Simulation summary

zinc-blende GaAs, beryllium–vacancy complex (BeGa–VAs), charge -1, spin 1/2, about Cs symmetry, nucleus: As with 4 Ga at 2.45 to 2.49 Å, 2.49 Å from the atom with the most spin by r²SCAN on HSE06 geometries (remark: this charge is never the stable one; the isotropic part lacks core polarization; in a test radical the isotropic part was over 25% off the all-electron value) → isotropic ⁷⁵As hyperfine coupling a 127 MHz, axial ⁷⁵As hyperfine coupling b (A∥ = a + 2b) 16.2 MHz